1. amorphous In-Ga-Zn-O (In:Ga:Zn = 5:1:3), O atom (bonded to 2 In and 2 Zn; 2.85 Å from the defect) at an O vacancy holding two H (charge +2; as one H on metal and a hydroxyl; the missing O was bonded to 2 In and 2 Zn; nearest metals In at 1.9 Å, Zn at 2.1 Å, Zn at 2.2 Å, In at 2.6 Å and Zn at 3.7 Å): LAK on r2SCAN geometries (remark: such values missed their lab check; a learned potential made the glass) quadrupole coupling C_Q of ¹⁷O 3.65 MHz
2. O-vacancy defect near the interface of an amorphous Al$_{2}$O$_{3}$ film on amorphous SiO$_{2}$, 5.2 Å into the amorphous Al2O3 from interface 1: HSE06 (remark: one site in one model; one charge is only metastable; the glass itself may hold the carrier; includes a wider rearrangement of the stack; the carrier is trapped on other atoms nearby; this method missed its lab check) transition level above valence band of amorphous Al2O3 (0/-1) 5.49 eV